{"formula": "Si(100)-(2×1) surface with every surface dimer terminated by one Cl per atom", "case": "etch step Cl2(g) → Cl (held as an anion, near the surface but with no covalent bond to it) + Cl (on the site's own Si and its neighbour Ge), with the surface's Si-Ge (the named bond) parted (the first reaction of Cl2 near the Si-Ge dimer bond of (*Ge)2(*GeCl)SiCl; Ge in place of three of the site's Si neighbours), cell area 1.18 nm²", "xc": "HSE06-D3(BJ)//r2SCAN+rVV10", "remark": "r2SCAN+rVV10 missed its lab check on barriers; another bond may react more easily", "activation barrier (from the adsorbed state) [eV]": 0.75, "transition-state energy (relative to the separated reactants) [eV]": 0.54, "reverse barrier [eV]": 0.47, "overall barrier (largest rise from any state to a later one) [eV]": 0.75}
{"formula": "methylated amorphous SiO₂ with 2.8 Si-CH₃/nm² and 1.4 OH/nm² (model of SiOCH)", "case": "reaction EtOH → OEt* + H* (by O-H scission, opening one of the surface's Si-O bonds; EtOH = ethanol), supercell area of 1.45 nm²", "xc": "r2SCAN+rVV10", "remark": "this method missed its lab check on barriers; one patch of a glass that a learned potential made; the slab may have a lower form", "activation barrier (from the adsorbed state) [eV]": 0.91, "transition-state energy (relative to the separated reactants) [eV]": 0.14}
{"formula": "Cl-covered Si(001)-2×1", "case": "reaction AsH3(g) + Cl* → AsH2* + HCl(g) (exchange with a surface group; the two bonds swap partners) at a surface Ge atom next to Si, 2.36 nm² cell", "xc": "r2SCAN+rVV10", "remark": "not checked against measurements", "activation barrier (from the adsorbed state) [eV]": 0.82, "transition-state energy (relative to the separated reactants) [eV]": 0.67, "reverse barrier (from the adsorbed products) [eV]": 0.53}
{"formula": "clean Mo(110) surface", "case": "reaction SiH3(NiPr2) → C6H16NSi* + H* (by C-H scission; SiH3(NiPr2) = (diisopropylamino)silane), supercell area of 1.12 nm²", "xc": "RPBE//r2SCAN+rVV10", "remark": "r2SCAN+rVV10 missed its lab check on barriers", "activation barrier (from the adsorbed state) [eV]": 1.60, "transition-state energy (relative to the separated reactants) [eV]": -0.18}
{"formula": "bare TiN(100)", "case": "etch step *NH2 + *NH → *N + NH3(g) (NH3 forming from NH2 and a neighbouring NH; once the site has reacted with 3 HCl), 1.16 nm² cell", "xc": "RPBE//r2SCAN+rVV10", "remark": "not checked against measurements; a higher saddle may lie on the way; its electronic state is in doubt; the initial surface may have a lower form; the saddle covers only a later part of the step", "activation barrier (from the start of the path) [eV]": 0.25, "overall barrier (largest rise from any state to a later one, desorption included) [eV]": 0.68}
{"formula": "hydroxylated α-Al2O3(0001), with 15.3 bridging OH per nm²", "case": "reaction OH* + EtSH → SEt* + H2O (surface group's replacement), 1.37 nm² cell", "xc": "ωB97M-V//r2SCAN+rVV10", "remark": "not checked against measurements; a lower path may exist; the product isn't quite the equation's", "activation barrier (from the adsorbed state) [eV]": 2.75, "transition-state energy (relative to the separated reactants) [eV]": 2.27, "reverse barrier (from the adsorbed products) [eV]": 0.68, "overall barrier (largest rise from any state to a later one, desorption included) [eV]": 3.02}
{"formula": "β-phase Si₃N₄(0001) covered by 6.0 OH and 6.0 NH per nm²", "case": "reaction O-H* + MoO2(acac)2 → O-MoO(OH)(acac)2* (MoO2(acac)2 = bis(acetylacetonato)dioxomolybdenum), supercell area of 1.50 nm²", "xc": "r2SCAN+rVV10", "remark": "this method missed its lab check on barriers; a higher saddle may lie on the way; an unconfirmed saddle; the slab has a lower form", "activation barrier (from the adsorbed state) [eV]": 1.23, "transition-state energy (relative to the separated reactants) [eV]": -0.16}